A Vac$_{In}^{0}$ center in V$_{6}$PtIn in Pm$\bar{3}$, cubic (32-site supercell, all Δμ = 0 relative to the elemental phases) was studied in PBEsol, where its formation enthalpy equals 2.63 eV. Within HSE06+D3, In$_{5}$Ga$_{3}$Te$_{2}$Se$_{6}$ in Cm, monoclinic is found to have a mean interlayer distance of 8.614 Å.